Computed values

crystal & case & theory & remark & quadrupole coupling C_Q of ⁶⁷Zn [MHz] \\
\hline
amorphous InGaZnO4 of low density (5.53 g/cm³) & Zn atom (bonded to 4 O; to 5 O without the defect; 3.96 Å from the defect) at an O vacancy (charge 0; the missing O was bonded to 2 In and 2 Ga; nearest metals Ga at 1.7 Å, In at 1.8 Å, In at 2.4 Å, Ga at 2.5 Å and In at 3.3 Å) & HSE06 on r2SCAN geometries & such values missed their lab check; a learned potential made the glass & 29.9 \\